Simulation summary

compound & symmetry & theory & permittivity at 633 nm (ε1) & permittivity at 633 nm (ε2) \\
\hline
Y$_3$Sc & Pmm2, No. 25 & DFT-r2SCAN & -0.19 & 20 \\